At the HSE level, a thin (001)-oriented layer of CaIrO3 (calcium iridium oxide) (≈10 Å thick, O → Se substitution at the outermost O sites) shows a magnetic moment of 0.10 μ_B/atom.
At the LDA level, a thin (10-10)-oriented layer of intermetallic FePt2 (with a thickness of about 13 Å) shows a magnetic moment of 1.28 μ_B/atom.
According to r2SCAN+rVV10, CsCo3O6 (cesium cobalt oxide) (space group #12) has a magnetic moment of 0.20 μ_B/atom.
At the AM05 level, intermetallic ScHfIrCo (space group #216) shows a magnetic moment of 0.00 μ_B/atom.
According to r²SCAN, a thin (100)-oriented layer of intermetallic Fe7Ni3 (roughly 13 Å in thickness, a {110} face of the cubic parent, outermost iron substituted with ruthenium) has a magnetic moment of 2.12 μ_B/atom.
At the GGA-PBEsol level, the (101) face of La3Cr2N6 (lanthanum chromium nitride) (space group #139) (11.2 Å slab) (remark: doubtful) shows a magnetic moment of 0.15 μ_B/atom.
According to r²SCAN, the (100) face of IrF4 (iridium fluoride) (space group #43) (14.0 Å slab) has a magnetic moment of 0.33 μ_B/atom.
According to GGA-PBEsol, the (110) face of intermetallic MnCu2Ga (space group #225) (8.3 Å slab) has a magnetic moment of 0.97 μ_B/atom.
At the GGA-PBEsol level, the (100) surface of BaFeRhAs2 (space group I-4m2) (6.0 Å film) shows a magnetic moment of 0.37 μ_B/atom.
At the revPBE0 level, ScVP2O8 (space group C2/m) shows a magnetic moment of 0.17 μ_B/atom.
According to rVV10, a nanosheet of Zr2VS4Te2 (space group #8) (number of layers: 2) has a magnetic moment of 0.14 μ_B/atom.
At the HSEsol level, the (10-10) face of CsNiI3 (cesium nickel iodide) (space group #194) (13.7 Å slab) (remark: not the ground state) shows a magnetic moment of 0.40 μ_B/atom.
At the GGA-PBEsol level, a thin (0001)-oriented layer of intermetallic Ru2Co5 (roughly 14 Å in thickness, a {111} face of the cubic parent, outermost ruthenium substituted with iridium) shows a magnetic moment of 1.30 μ_B/atom.
At the r2SCAN+rVV10 level, the (100) surface of MnBiS2Br (space group C2/m) (6.2 Å film) (remark: not the ground state) shows a magnetic moment of 1.00 μ_B/atom.
According to HSE06+D3(BJ), CuSnO3 (copper tin oxide) (space group #51) has a magnetic moment of 0.20 μ_B/atom.
According to GGA-PBEsol, intermetallic MnFe4 (space group #2) has a magnetic moment of 1.84 μ_B/atom.
At the r2SCAN+D3(BJ)-ATM level, the (110) face of Heusler Zr2TiAl (4.8 Å slab) shows a magnetic moment of 0.99 μ_B/atom.
According to SOGGA, ZnOsF6 (zinc osmium fluoride) (space group #143) has a magnetic moment of 0.25 μ_B/atom.
At the GGA-PBEsol level, the (010) face of intermetallic Ni7Zn3 (space group #12) (5.4 Å slab) shows a magnetic moment of 0.23 μ_B/atom.
According to HSE, a (001) film of La3Y2Au3 (about 11 Å thick (on the ordered crystal's own axes), with Gd for the outermost Y) has a magnetic moment of 2.07 μ_B/atom.
At the HSE level, the (110) face of intermetallic Ru2CoCuAl4 (space group #99) (6.3 Å slab) shows a magnetic moment of 0.11 μ_B/atom.
At the LDA level, a thin (101)-oriented layer of intermetallic Fe2Co2Pd (ca. 11 Å thick, in the ordered crystal's own setting) shows a magnetic moment of 1.81 μ_B/atom.
At the r²SCAN level, the (100) surface of FeNi4Al (space group C2/m) (15.2 Å film) shows a magnetic moment of 0.76 μ_B/atom.
At the LDA level, the (11-20) face of TiCo2P2 (titanium cobalt phosphide) (space group #164) (3.6 Å slab) (remark: doubtful: the result may owe much to the strain of another method's geometry) shows a magnetic moment of 0.44 μ_B/atom.
According to r²SCAN, the (100) face of intermetallic TiTaMn (space group #107) (10.6 Å slab) has a magnetic moment of 0.28 μ_B/atom.
At the r²SCAN level, the (010) face of intermetallic Ce2Ni2Sn (space group #71) (11.5 Å slab) shows a magnetic moment of 0.40 μ_B/atom.
At the HSE level, KNaGdTaO5 (space group P4/nmm) shows a magnetic moment of 0.78 μ_B/atom.
At the GGA-PBEsol level, the (110) face of intermetallic Pt4PdNi5 (space group #123) (7.6 Å slab) shows a magnetic moment of 0.49 μ_B/atom.
At the HSE level, the (11-20) face of intermetallic IrCo4Ni3 (space group #156) (6.3 Å slab) (remark: doubtful: the cells may be in different spin or electronic states, so their differences needn't come from the stated change) shows a magnetic moment of 1.39 μ_B/atom.
According to SOGGA, the (11-20) surface of IrCo2Pt (space group R-3m) (6.6 Å film) has a magnetic moment of 1.14 μ_B/atom.
At the BLYP level, the (001) face of MnTe2 (manganese telluride) (space group #205) (6.3 Å slab) shows a magnetic moment of 1.03 μ_B/atom.
At the GGA-PBEsol level, the (11-20) surface of corundum-type V2O3 (space group R-3c) (9.5 Å film) shows a magnetic moment of 0.42 μ_B/atom.